r²SCAN+rVV10 predicts that C$_8$H$_9$IO$_2$ (space group Cmc2$_1$) has a heat of formation of -0.17 eV atom⁻¹.

r²SCAN+U gives Li$_4$V$_3$C$_6$O$_{18}$ (space group P$\bar{1}$) a heat of formation of -1.96 eV atom⁻¹.

DFT (r2SCAN) gives Ag$_2$HfSc$_3$ (space group P4/mmm) a heat of formation of -0.15 eV atom⁻¹.

DFT (r2SCAN) predicts that Sn$_2$RuLa (space group Cmcm) has a heat of formation of -0.54 eV atom⁻¹.

DFT (r2SCAN) predicts that Ta5W2 (space group R-3m) has a heat of formation of -0.07 eV atom⁻¹.

DFT (r2SCAN) gives LaFeSi2 (space group Pnma) a heat of formation of -0.55 eV atom⁻¹.

DFT (r2SCAN) predicts that FeY$_2$Si$_2$ (space group Immm) has a heat of formation of -0.66 eV atom⁻¹.

DFT (r2SCAN) predicts that FeGdSb$_3$ (space group Pbcm) has a heat of formation of -0.48 eV atom⁻¹.

DFT (r2SCAN) predicts that Sc2CrFe3 (space group P63/mmc) has a heat of formation of -0.04 eV atom⁻¹.

DFT (r2SCAN) predicts that IrCa$_2$Sr (space group Cmcm) has a heat of formation of -0.27 eV atom⁻¹.

DFT (r2SCAN) gives Ti$_2$ScAg$_2$S$_6$ (space group P$\bar{3}$1m) a heat of formation of -1.30 eV atom⁻¹.

DFT (r2SCAN) predicts that La6PdAu2C (space group P21/c) has a heat of formation of -0.56 eV atom⁻¹.